Simulation summary

* monoclinic gallium oxide, N–vacancy defect pair (N_O–v_O), 3-fold Ga-coordinated O site (mean distance 1.91 Å) and 4-fold Ga-coordinated O site (mean distance 2.01 Å), total magnetic moment 1 μB for q = 0 and 0 μB for q = -1, metastable configuration for q = -1: DFT-r2SCAN (remark: one charge is never the lowest (negative U); the host also self-traps holes; such barriers missed their lab check, and real ones can be far lower) classical capture barrier from the configuration-coordinate curves (hole capture at charge -1) 0.46 eV, Marcus capture barrier (hole capture at charge -1) 0.43 eV
* silicon-I, Al–Zn defect pair (Al_Si–Zn_Si), M_tot = 1 μ_B at q = 0, M_tot = 0 μ_B at q = -1: HISS (remark: such barriers missed their lab check, and real ones can be far lower) classical capture barrier from the configuration-coordinate curves (electron capture at charge 0) 1.23 eV
* α-quartz SiO2 [P3221], C on Si's site next to a vacancy of O, net spin 0 μB at charge +2 and 1 μB at charge +1, in a metastable form at charge +2: DD-r2SCAN (remark: one charge is never the lowest (negative U); the carrier changes its orbital on the way; one vibration describes it poorly; such barriers missed their lab check, and real ones can be far lower) classical capture barrier from the configuration-coordinate curves (hole capture at charge +1) 0.90 eV, Marcus capture barrier (hole capture at charge +1) 0.35 eV
* zinc-blende SiGe, H–O defect pair (H_i–O_i), atomically ordered alloy, net magnetization 1 μB/cell (q = 0), 0 μB/cell (q = -1): DFT-HSE06 (remark: one charge is never the lowest (negative U); the carrier changes its orbital on the way; from an extrapolated curve; such barriers missed their lab check, and real ones can be far lower) classical capture barrier from the configuration-coordinate curves (hole capture at charge -1) 0.01 eV
* monoclinic zirconia [P21/c], C on the O site (C_O), O site in a shell of 3 Zr, mean radius 2.09 Å, charge states +4 and +3 with net moments of 0 μB and 1 μB respectively: DFT-r2SCAN (remark: it has rearranged away from the named sites; the host also self-traps holes; such barriers missed their lab check, and real ones can be far lower) classical capture barrier from the configuration-coordinate curves (hole capture at charge +3) 0.09 eV, Marcus capture barrier (hole capture at charge +3) 0.09 eV
* monoclinic hafnium oxide, C–Si defect pair (C_O–Si_Hf), O site in a shell of 4 Hf, mean radius 2.20 Å, charge states +1 and 0 with net moments of 1 μB and 0 μB respectively: DD-r2SCAN (remark: it has rearranged away from the named sites; one charge is never the lowest (negative U); the host also self-traps holes; such barriers missed their lab check, and real ones can be far lower) classical capture barrier from the configuration-coordinate curves (hole capture at charge 0) 1.68 eV, Marcus capture barrier (hole capture at charge 0) 1.71 eV
* cubic diamond (carbon), substitutional W atom (W_C), M_tot = 0 μ_B at q = +2, M_tot = 1 μ_B at q = +1: DFT-HSE06 (remark: such barriers missed their lab check, and real ones can be far lower) classical capture barrier from the configuration-coordinate curves (hole capture at charge +1) 0.35 eV, Marcus capture barrier (hole capture at charge +1) 0.06 eV
* cubic indium oxide, indium–oxygen divacancy (v_In–v_O), In site in a shell of 6 O, mean radius 2.19 Å, charge states +3 and +2 with net moments of 2 μB and 1 μB respectively: HISS (remark: the same atoms are lower as another defect; such barriers missed their lab check, and real ones can be far lower) classical capture barrier from the configuration-coordinate curves (electron capture at charge +3) 0.42 eV, Marcus capture barrier (electron capture at charge +3) 0.44 eV
* cubic Y2O3 [Ia-3], F on O's site, net spin 1 μB at charge 0 and 0 μB at charge -1, in a metastable form at charge 0: DD-r2SCAN (remark: it has rearranged away from the named sites; such barriers missed their lab check, and real ones can be far lower) classical capture barrier from the configuration-coordinate curves (electron capture at charge 0) 0.09 eV, Marcus capture barrier (electron capture at charge 0) 0.08 eV
* 4H-silicon carbide, Mg–vacancy defect pair (Mg_Si–v_Si), on two quasi-cubic Si lattice sites, total spin moment 1 μB in the -1 charge state and 2 μB in the -2 charge state, a metastable rather than ground state in the -2 charge state: HISS (remark: the same atoms are lower as another defect; may be a broken-symmetry spin state; the spin is unsure; the pair isn't bound at some charges; such barriers missed their lab check, and real ones can be far lower) classical capture barrier from the configuration-coordinate curves (electron capture at charge -1) 2.16 eV, Marcus capture barrier (electron capture at charge -1) 0.41 eV, Marcus capture barrier (hole capture at charge -2) 0.98 eV
* wurtzite aluminum nitride [P63mc], Al-on-N antisite (Al_N), M_tot = 3 μ_B at q = +1, M_tot = 2 μ_B at q = 0: DFT-HSE06 (remark: the carrier changes its orbital on the way; from an extrapolated curve; such barriers missed their lab check, and real ones can be far lower) classical capture barrier from the configuration-coordinate curves (electron capture at charge +1) 0.62 eV
* alpha-quartz GeO2 [P3121], Al on Ge's site, net spin 1 μB at charge 0 and 0 μB at charge -1: DFT-HSE06 (remark: such barriers missed their lab check, and real ones can be far lower) classical capture barrier from the configuration-coordinate curves (electron capture at charge 0) 1.23 eV, Marcus capture barrier (electron capture at charge 0) 2.19 eV
* zinc-blende GaAs [F-43m], vacancy of As next to interstitial H, net spin 0 μB at charge 0 and 1 μB at charge -1, in a metastable form at charge 0 and -1: DD-r2SCAN (remark: one charge is never the lowest (negative U); such barriers missed their lab check, and real ones can be far lower) classical capture barrier from the configuration-coordinate curves (electron capture at charge 0) 0.05 eV
* β-Si3N4 [P63/m], C on Si's site next to Hf on Si's site, net spin 1 μB at charge +1 and 0 μB at charge 0, in a metastable form at charge +1: DFT-HSE06 (remark: from an extrapolated curve; such barriers missed their lab check, and real ones can be far lower) classical capture barrier from the configuration-coordinate curves (hole capture at charge 0) 0.12 eV, Marcus capture barrier (hole capture at charge 0) 0.13 eV
* wurtzite gallium nitride [P63mc], K on the Ga site (K_Ga), M_tot = 0 μ_B at q = +2, M_tot = 1 μ_B at q = +1: DFT-HSE06 (remark: the spin is unsure; may be a broken-symmetry spin state; the carrier's state changes on the way, so the curve is extrapolated; the carrier changes its orbital on the way; from an extrapolated curve; such barriers missed their lab check, and real ones can be far lower) classical capture barrier from the configuration-coordinate curves (electron capture at charge +2) 2.27 eV
* zincite (zinc oxide), Ag–vacancy defect pair (Ag_Zn–v_Zn), M_tot = 1 μ_B at q = 0, M_tot = 0 μ_B at q = -1: DFT-r2SCAN (remark: depends on the cell's size; from an extrapolated curve; such barriers missed their lab check, and real ones can be far lower) classical capture barrier from the configuration-coordinate curves (electron capture at charge 0) 0.66 eV
* α-alumina [R-3c], Fe at an interstitial site (Fe_i), M_tot = 1 μ_B at q = +3, M_tot = 0 μ_B at q = +2: DFT-HSE06 (remark: the spin is unsure; such barriers missed their lab check, and real ones can be far lower) classical capture barrier from the configuration-coordinate curves (hole capture at charge +2) 0.15 eV, Marcus capture barrier (hole capture at charge +2) 0.14 eV
* hexagonal lanthanum oxide, Cu on the La site (Cu_La), M_tot = 1 μ_B at q = -1, M_tot = 0 μ_B at q = -2: DFT-HSE06 (remark: it has rearranged away from the named sites; one vibration describes it poorly; the host also self-traps holes; such barriers missed their lab check, and real ones can be far lower) classical capture barrier from the configuration-coordinate curves (hole capture at charge -2) 0.36 eV, Marcus capture barrier (hole capture at charge -2) 0.05 eV
* HZO (HfZrO4) [Pc], oxygen divacancy (v_O–v_O), on the O site with 2 Hf + 1 Zr neighbours at a mean 2.11 Å and the O site with 2 Hf + 2 Zr neighbours at a mean 2.19 Å, net spin 0 μB at charge -2 and 1 μB at charge -3: DFT-HSE06 (remark: one charge is never the lowest (negative U); the carrier changes its orbital on the way; such barriers missed their lab check, and real ones can be far lower) classical capture barrier from the configuration-coordinate curves (electron capture at charge -2) 0.09 eV, Marcus capture barrier (electron capture at charge -2) 0.08 eV
* monoclinic IGZO (InGaZnO4) [P2/m], W–Zn defect pair (W_In–Zn_Ga), cation-ordered model, 6-fold O-coordinated In site, mean neighbour distance 2.19 Å, spin moment 0 μB at charge +2 and 1 μB at charge +1: HISS (remark: such barriers missed their lab check, and real ones can be far lower) classical capture barrier from the configuration-coordinate curves (electron capture at charge +2) 0.00 eV, Marcus capture barrier (electron capture at charge +2) 0.00 eV, classical capture barrier from the configuration-coordinate curves (hole capture at charge +1) 1.00 eV, Marcus capture barrier (hole capture at charge +1) 0.41 eV
* zinc-blende indium phosphide [F-43m], Pd on the In site (Pd_In), M_tot = 2 μ_B at q = +1, M_tot = 3 μ_B at q = 0: DD-r2SCAN (remark: the same atoms are lower as another defect; the spin is unsure; from an extrapolated curve; such barriers missed their lab check, and real ones can be far lower) classical capture barrier from the configuration-coordinate curves (electron capture at charge +1) 2.10 eV, classical capture barrier from the configuration-coordinate curves (hole capture at charge 0) 0.02 eV
* zinc-blende aluminum arsenide [F-43m], Al vacancy defect (v_Al), M_tot = 2 μ_B at q = +1, M_tot = 3 μ_B at q = 0, metastable state at q = +1: DFT-HSE06 (remark: the same atoms are lower as another defect; may be a broken-symmetry spin state; the spin is unsure; such barriers missed their lab check, and real ones can be far lower) classical capture barrier from the configuration-coordinate curves (hole capture at charge 0) 0.04 eV, Marcus capture barrier (hole capture at charge 0) 0.03 eV
* diamond-cubic germanium [Fd-3m], Ga–S defect pair (Ga_Ge–S_Ge), M_tot = 1 μ_B at q = 0, M_tot = 0 μ_B at q = -1: DD-r2SCAN (remark: it has rearranged away from the named sites; one vibration describes it poorly; such barriers missed their lab check, and real ones can be far lower) classical capture barrier from the configuration-coordinate curves (electron capture at charge 0) 0.08 eV
* tetragonal strontium titanate [I4/mcm], Tc on the Ti site (Tc_Ti), M_tot = 1 μ_B at q = +2, M_tot = 2 μ_B at q = +1: DFT-r2SCAN (remark: the carrier changes its orbital on the way; depends on the cell's size; may include a distortion of the host itself; from an extrapolated curve; such barriers missed their lab check, and real ones can be far lower) classical capture barrier from the configuration-coordinate curves (electron capture at charge +2) 0.08 eV, classical capture barrier from the configuration-coordinate curves (hole capture at charge +1) 0.02 eV